Computed values

Compound & Space group & Case & Theory & Remark & Result \\
\hline
BSe (boron monoselenide) & R-3m & under 0.5 GPa pressure & r2SCAN+rVV10 & - & calculated smallest direct gap 3.216 eV \\
VMo intermetallic & Cmmm & - & r2SCAN-L & - & near-Fermi-level density of states (DOS, window half-width ≈ 0.2 eV) 0.935 states/eV per atom; ⟨v_F⟩ 4.885 10⁵ m/s \\
ScAu4Zn3 intermetallic & P4/mmm & - & AM05 & - & cell volume per atom 16.1 Å³/atom \\
SrCaSb2As2 & Pm & - & TM & - & near-Fermi-level density of states (DOS, window half-width ≈ 0.2 eV) 0.267 states/eV per atom \\
NbGa & Cmcm & - & HISS & - & near-Fermi-level density of states (DOS, window half-width ≈ 0.2 eV) 0.176 states/eV per atom; ⟨v_F⟩ 4.931 10⁵ m/s \\
AuRbKBr3Cl & Pm & - & revTPSS & - & near-Fermi-level density of states (DOS, window half-width ≈ 0.2 eV) 0.432 states/eV per atom \\
AlInNb2O8 & Cm & - & BEEF-vdW & doubtful & m_e* 2.19 m0 \\
CsCl-type cobalt aluminide & - & +3% shear, axes [001] and [110] & PET-OMat-S (machine-learned potential) & - & E(ε) − E(0) 4.543 meV per atom; shearing stress 4.197 GPa \\